Task: estimate the DFT-r2SCAN result for HfTaAl6 [P4/mmm].
Answer: reflectance at 450 nm 57 %, reflectance at 550 nm 52 %, reflectance at 633 nm 51 % and reflectance at 650 nm 51 %